First-principles data

* the reaction CHOH* → HCO* + H* on Ru(0001): rev-vdW-DF2 (remark: this method missed its lab check) activation barrier from the adsorbed reactant 0.73 eV
* *CH3CH → *CH2CH + *H over Mo(110): RPBE//rev-vdW-DF2 activation barrier from the adsorbed reactant 0.24 eV